First-principles data

Within r²SCAN, the (110) surface of Ti5Ru4Rh in P4/mmm (8.6 Å film) is found to have a mean distance to the nearest neighbour of 2.573 Å, a distance between the film's outermost nuclei of 6.640 Å and a shortest distance between two atoms of 2.478 Å.
The (110) surface plane of Ti4RuFe3 in P4/mmm (10.4 Å thick film) was studied in r²SCAN, where its mean distance to the nearest neighbour equals 2.490 Å, its distance between the film's outermost nuclei equals 8.530 Å and its shortest distance between two atoms equals 2.352 Å.
Within r²SCAN, the (100) surface plane of Ra2AuO3 in Immm (7.7 Å thick film) is found to have a mean distance to the nearest neighbour of 2.262 Å, a distance between the film's outermost nuclei of 6.181 Å and a shortest distance between two atoms of 2.075 Å.
The (001) surface of RuCoAl in Cmcm (6.4 Å film) was studied in PBEsol, where its mean distance to the nearest neighbour equals 2.436 Å, its distance between the film's outermost nuclei equals 4.722 Å and its shortest distance between two atoms equals 2.336 Å.
The (110) surface plane of YZrZn2 in P4/mmm (7.2 Å thick film) was studied in r²SCAN, where its mean distance to the nearest neighbour equals 2.877 Å, its distance between the film's outermost nuclei equals 5.367 Å and its shortest distance between two atoms equals 2.798 Å.
The (110) surface of La2Ni in C2/m (3.5 Å film) was studied in PBEsol, where its mean distance to the nearest neighbour equals 2.554 Å, its distance between the film's outermost nuclei equals 3.337 Å and its shortest distance between two atoms equals 2.504 Å.
The (11-20) surface plane of IrCu3Al6 in P3m1 (4.1 Å thick film) was studied in r²SCAN, where its mean distance to the nearest neighbour equals 2.464 Å, its distance between the film's outermost nuclei equals 2.224 Å and its shortest distance between two atoms equals 2.437 Å.
The (001) surface plane of CaLa2Zn in Immm (18.4 Å thick film) was studied in r²SCAN, where its mean distance to the nearest neighbour equals 3.158 Å, its distance between the film's outermost nuclei equals 17.47 Å and its shortest distance between two atoms equals 3.037 Å.
The (010) surface plane of Cu2ZnSiS3Te in Cm (3.8 Å thick film) was studied in HSE06, where its mean distance to the nearest neighbour equals 2.252 Å, its distance between the film's outermost nuclei equals 3.443 Å and its shortest distance between two atoms equals 2.153 Å.
A (100) slab of PtSnSe (around 9 angstroms thick, outermost tin swapped out for germanium) was studied in PBEsol, where its mean distance to the nearest neighbour equals 2.487 Å, its height between the outermost atoms equals 7.806 Å and its distance from a replaced site to the nearest atom of the rest of the film equals 2.362 Å.
A (010) slab of InPd4Sb3 (~11 Å thick, indexed on the ordered crystal's axes, outermost Sb replaced by P) was studied in PBEsol, where its mean distance to the nearest neighbour equals 2.543 Å, its height between the outermost atoms equals 9.811 Å and its distance from a replaced site to the nearest atom of the rest of the film equals 2.270 Å.
The (11-20) surface plane of ordered Sn0.2Ge0.8S0.2Se0.8 in R3m (7.9 Å thick film) was studied in HSE06, where its mean distance to the nearest neighbour equals 2.537 Å, its distance between the film's outermost nuclei equals 6.320 Å and its shortest distance between two atoms equals 2.496 Å.